Relaxed structures from a DFT study of the gas-phase protolysis Nb(NH2)3Cl2 + NH3 → Nb(NH2)4Cl + HCl

They can include metastable forms and fragments. Learned potentials proposed many of the starting structures.

A free molecule (1 Cl, 8 H, 4 N and 1 Nb atoms, singlet), relaxed in ωB97X-D3(BJ):
14
pbc="F F F"
Nb -0.28 -0.007 0.054
Cl -2.465 0.673 0.835
N 1.655 -0.048 -0.364
H 2.091 -0.83 -0.834
H 2.343 0.664 -0.157
N -0.71 -1.746 -0.716
H -1.071 -1.882 -1.651
H -0.769 -2.605 -0.183
N 0.148 -0.018 1.991
H 1.081 -0.131 2.357
H -0.501 0.311 2.691
N -0.494 1.542 -1.167
H 0.243 1.896 -1.757
H -1.271 2.183 -1.098

The reactants' complex (2 Cl, 9 H, 4 N and 1 Nb atoms, singlet), relaxed in ωB97X-D3(BJ):
16
pbc="F F F"
Nb 0.009 -0.001 0.46
Cl 0.912 -2.098 1.277
Cl -2.131 -0.632 1.432
N 0.183 1.253 1.941
H 1.019 1.775 2.164
H -0.536 1.369 2.643
N -0.646 1.265 -0.905
H -0.852 2.222 -0.651
H -0.831 1.115 -1.886
N 1.837 0.163 -0.268
H 2.601 -0.451 -0.019
H 2.115 0.854 -0.95
N -0.819 -1.518 -1.16
H -0.832 -2.409 -0.671
H -1.774 -1.283 -1.411
H -0.257 -1.626 -1.998
